[PBE] RhPtO4 (Cmmm), (010) surface, 12.9 Å film: DOS within ~0.2 eV of EF = 0.652 states/eV per atom
[LDA] orthorhombic MoWGeSi3 (Amm2, No. 38), (010) surface, 9.1 Å slab: DOS within ~0.2 eV of EF = 0.529 states/eV per atom